First-principles data

Task: estimate the r2SCAN+rVV10 with HSE06 band edges result for CaMg₂N₂ (0001) (P3̄m1) on top of SnS (100) (Pnma) (remark: this method missed its lab check).
Answer: band offset VBM(film) − VBM(substrate) -0.23 eV

Q: What does DFT-r2SCAN give for Ga₂CuPtCa (No. 129)?
A: The V_zz(Pt) is -4.09 ×10²¹ V/m² and the asymmetry parameter of the electric field gradient at Pt is 0.00.

Task: estimate the r2SCAN+U+rVV10 result for CaFeCl6 (C2/c).
Answer: m_dh* 5.6 m_e, N_v at 300 K 3.3e+20 per cm³ and energy separation to the next valence band of the same spin 0.00 eV

Task: estimate the r2SCAN+SOC result for holes in GeSiO4 (P3121) (remark: The holes are so heavy that they may hop rather than move in bands, which the calculation assumes).
Answer: (S²σ/τ)_max at T = 300 K 13 ×10¹⁰ W/(m K² s) and (S²σ/τ)_max at T = 600 K 13 ×10¹⁰ W/(m K² s)

Q: What does r2SCAN+U give for Eu(SCN)2 (C2/c)?
A: The bandwidth of spin-wave excitations is 0.51 meV.

Q: What does r2SCAN+SOC give for NiRh8 (I4/mmm)?
A: The magnetocrystalline anisotropy coefficient is 0.026 MJ/m³ and the magnetic anisotropy energy (MAE) is 0.019 meV per magnetic atom.

Q: What does r2SCAN with HSE06 band edges give for a substitutional Ni impurity at the Ba site (NiBa) in rhombohedral BTO?
A: The zero-phonon line for hole capture in charge state 0 is 2.01 eV.

Q: What does r2SCAN+rVV10 give for Bi₄AuMg₁₀ (No. 87)?
A: The V_zz(Au) is 0.64 ×10²¹ V/m², the asymmetry parameter of the electric field gradient at Au is 0.00, the Au NQCC (absolute value) is 8.50 MHz and the highest nuclear quadrupole resonance frequency of gold is 4.25 MHz.

Q: What does r2SCAN+SOC give for p-type carriers in V₄Ag₂SrO₁₂ (No. 125) (remark: The holes are so heavy that they may hop rather than move in bands, which the calculation assumes)?
A: The (S²σ/τ)_max at T = 300 K is 4.8 ×10¹⁰ W/(m K² s), the (S²σ/τ)_max at T = 600 K is 4.5 ×10¹⁰ W/(m K² s) and the (S²σ/τ)_max at T = 900 K is 3.8 ×10¹⁰ W/(m K² s).

Task: estimate the DFT-r2SCAN result for the 197Au Mössbauer resonance in Zn₈Au₂Cu₃ (No. 65).
Answer: quadrupolar splitting for Au -1.61 mm/s, V_zz(Au) -14.9 ×10²¹ V/m² and asymmetry parameter of the electric field gradient at Au 0.33

Task: estimate the HSE06+SOC result for BiSrLi (No. 62).
Answer: thermoelectric power of the undoped crystal at 300 K 280 μV/K, thermoelectric power of the undoped crystal at 600 K 95 μV/K and thermoelectric power of the undoped crystal at 900 K 49 μV/K

Q: What does r2SCAN+SOC give for Ti4CrRu3 (P4/mmm)?
A: The orbital moment of Cr for c-axis magnetisation is -0.009 Bohr magnetons and the Cr orbital moment for magnetization along the a axis is -0.007 Bohr magnetons.